DFT results

Crystal	Space group	Method	Remark	BSE absorption cross-section at the first P K-edge peak [Mb]
monoclinic Mg2Sn2AsP3	C2	the Bethe-Salpeter equation for an X-ray absorption spectrum (on r²SCAN's bands)	at one of P's 2 sites	0.25
monoclinic silicon diphosphate	-	the Bethe-Salpeter equation for an X-ray absorption spectrum (on r²SCAN's bands)	at one of P's 2 sites	1.12
monoclinic Li2Ca3Zn2P4	C2/m	the Bethe-Salpeter equation for an X-ray absorption spectrum (on r²SCAN's bands)	at one of P's 2 sites	0.17
NaSc3(H2PO3)6(HPO3)2	P-1	the Bethe-Salpeter equation for an X-ray absorption spectrum (on r²SCAN's bands)	at one of P's 4 sites	0.59